SnSi2Ge3 [P1] was studied in PET-OMat-S (machine-learned potential), where its volume equals 24.3 Å³/atom.
Within r2SCAN+rVV10+SOC, a sheet of NbWS4 [Cm] (2 layers) is found to have a work function of 6.12 eV.
SnSiC2 [R3m] was studied in HSE06, where its calculated band gap equals 1.70 eV.
Ti2CN [P4/mmm] was studied in GGA-PBEsol, where its lattice constant a equals 3.003 Å, its lattice constant c equals 4.249 Å, its density equals 5.276 g/cm³, its mean distance to the nearest neighbour equals 2.124 Å and its shortest distance between two atoms equals 2.124 Å.